Computed values

formula  space group  method  optical reflectivity at a wavelength of 589 nm [%]  refractive index at a wavelength of 589 nm  Im(ñ) at 589 nm  refractive index at a wavelength of 193 nm  Im(ñ) at 193 nm
orthorhombic NbO₂I  No. 62  rev-vdW-DF2  25.73  2.981  0.454  1.679  1.312